Simulation summary

| formula | space group | case | functional | remark | result | measured |
|---|---|---|---|---|---|---|
| face-centered cubic aluminum | - | - | vdW-DF-cx | - | K$_{0}$ 83 GPa | bulk modulus = 75 GPa (adiabatic) |
| Sc4CoPd2Zn | R-3m | - | LDA | - | volume per atom 16.2 Å³ per atom | - |
| C$_{2}$V$_{2}$Zr | Immm | - | r²SCAN+SOC | - | volume per atom 12.3 Å³ per atom | - |
| Ni$_{5}$Ru$_{4}$ | I4/mmm | - | MS0 | - | calculated energy gap 0.00 eV | - |
| Ba2ZrGeO6 | P4/mmm | - | PBEsol | - | electron effective mass 0.39 m₀ | - |
| ZrCrSi4C6 | Pmm2 | -2% uniaxial strain along [001] | SCAN | - | magnetic moment 0.16 Bohr magnetons per atom | - |
| C$_{2}$Co$_{4}$FeRuSc$_{2}$ | I4/mmm | - | PBEsol | - | volume per atom 11.1 Å³ per atom | - |
| Ni3ZnO7 | R-3 | -1% biaxial strain in the (0001) plane | r2SCAN | - | volume per atom 10.0 Å³ per atom | - |
| PbS$_{4}$Zn$_{3}$ | R3m | - | PET-OMAD-S (machine-learned potential) | without LO-TO splitting | highest Γ-point phonon frequency 337 cm^-1 | - |
| AuCu$_{6}$Sn | P$\bar{6}$m2 | - | SevenNet-l3i5 (machine-learned potential) | - | Voigt–Reuss–Hill shear modulus 24.37 GPa; Young's modulus (Voigt–Reuss–Hill average) 68.83 GPa; elastic stiffness coefficient c$_{11}$ 154.5 GPa; elastic stiffness coefficient c$_{12}$ 120.8 GPa; elastic stiffness coefficient c$_{13}$ 109.7 GPa; elastic stiffness coefficient c$_{33}$ 186.1 GPa | - |
| La2Cu3Al4Ge | P-4m2 | - | r2SCAN | - | volume per atom 19.0 Å³ per atom | - |
| O$_{3}$Pt$_{5}$S$_{5}$ | Cm | - | r2SCAN | - | mean first-shell distance at the Pt site 2.304 Å | - |
| Cs4Ca4AsPSb2 | Aem2 | - | PBEsol | - | hole effective mass (harmonic mean over directions) 2.580 m₀ | - |
| AuBa$_{4}$Bi$_{2}$Cu | P4/mmm | - | PBEsol | - | Voigt–Reuss–Hill shear modulus 16.03 GPa; Young's modulus (Voigt–Reuss–Hill average) 41.37 GPa; elastic stiffness coefficient c$_{11}$ 53.17 GPa; elastic stiffness coefficient c$_{12}$ 25.90 GPa; elastic stiffness coefficient c$_{13}$ 19.60 GPa; elastic stiffness coefficient c$_{33}$ 59.17 GPa | - |
| HfS$_{3}$Se$_{5}$Zr$_{3}$ | Cm | - | rev-vdW-DF2 | - | hole effective mass (harmonic mean over directions) 0.264 m₀ | - |
| Cs3K2AgSb2 | R-3m | - | MACE-MPA-0 (machine-learned potential) | without LO-TO splitting | highest Γ-point phonon frequency 178 cm^-1 | - |